Computed values

Calculations on La2Pd6Sn(10-11) surface (No. 164) (slab thickness = 7.7 Å) with mBEEF (remark: doubtful: it includes the strain energy of another functional's geometry) yield a surface energy of 0.99 J/m2.
Calculations on the (110) surface of Y3Rh2In (P4/mmm) (4.8 Å film) with DFT-LDA (remark: doubtful: it includes the strain energy of another functional's geometry) yield a surface energy of 1.17 J/m2.
Calculations on ordered GaP0.5Sb0.5(110) surface (No. 122) (slab thickness = 16.3 Å) with r2SCAN meta-GGA yield a surface energy of 0.71 J/m2.
With N12, we obtain for Ta2Nb5(110) surface (No. 139) (slab thickness = 4.6 Å) (remark: doubtful: it includes the strain energy of another functional's geometry) a surface energy of 2.49 J/m2.
With DFT (PBEsol), we obtain for the (100) surface of EuGa4 (I4/mmm) (8.6 Å film) a surface energy of 0.82 J/m2.
With r2SCAN+SOC, we obtain for ordered Mg0.5Cd0.5S0.5Se0.5(110) surface (No. 123) (slab thickness = 13.6 Å) (remark: doubtful: it includes the strain energy of another functional's geometry) a surface energy of 0.30 J/m2.
With r2SCAN meta-GGA, we obtain for the (001) surface of NaHF2 (Pnnm) (5.2 Å film) a surface energy of 0.39 J/m2.
Calculations on Ta4Mo(0001) surface (No. 166) (slab thickness = 9.4 Å) with PET-MAD-S 1.6 (machine-learned potential) yield a surface energy of 3.54 J/m2.
Calculations on RbMnSe2(100) surface (No. 119) (slab thickness = 5.9 Å) with r2SCAN meta-GGA yield a surface energy of 0.47 J/m2.
Calculations on the (010) surface of Cd3S2Te (Imm2) (19.3 Å film) with r2SCAN+D3(BJ)-ATM+SOC (remark: doubtful: it includes the strain energy of another functional's geometry) yield a surface energy of 0.55 J/m2.
Calculations on MgPdF6(10-10) surface (No. 148) (slab thickness = 5.8 Å) with HISS (remark: doubtful: it includes the strain energy of another functional's geometry) yield a surface energy of 1.39 J/m2.
With WC, we obtain for Sc4Ru3Ga(10-10) surface (No. 166) (slab thickness = 5.2 Å) (remark: doubtful: it includes the strain energy of another functional's geometry) a surface energy of 2.12 J/m2.